rev-vdW-DF2 gives Ru_2 on fully CH$_{3}$-terminated Si(111) (one CH$_{3}$ on each top Si atom) (lowest-energy structure found, unreacted with the surface) (remark: the same calculation in r2SCAN+rVV10 missed its lab check; may include a change of the surface itself; a much lower form may have been missed; rests on an intact structure that is metastable against reacting with the surface) a formation energy per metal atom (reference: bulk metal) of 5.00 eV and a cluster binding energy per atom with respect to atoms in vacuum (> 0 if bound) of 2.16 eV.